Within harmonic transition-state theory on optB88-vdW//rev-vdW-DF2, the Si2H6* → 2 SiH3* reaction on silicon-terminated NiSi2(111) carrying a 7.8 nm⁻² CO precoverage (1.15 nm² cell) (remark: the same calculation in rev-vdW-DF2 missed its lab check on clean surfaces' barriers; the layer has a lower arrangement that the search missed; counts from the reactant's rearranged layer; the top may be too high, as its layer is in a higher form than the reactant's; the layer is metastable) is found to have a log10 of the reaction probability per collision from the gas (300 °C, if the layer doesn't block it) of -11.4.